DFT-r2SCAN gives a Mg–Mg defect pair (Mg_B–Mg_B) in h-boron nitride (P6₃/mmc) (remark: Mg_B–Mg_B can rearrange into a lower defect) a metastable (0/-) level relative to the valence band maximum of 2.36 eV and a metastable (-/2-) level relative to the valence band maximum of 2.55 eV.
r2SCAN+rVV10 gives Ni2VTe2Se (P21/m) an exfoliation energy of 20.3 meV Å⁻², an exfoliation energy of 64 meV/atom, an interlayer binding energy for an energetically more favourable stacking of 21.1 meV Å⁻², a Fermi-level DOS of the isolated layer of 0.34 per eV per atom and a work function of the layer of 4.87 eV.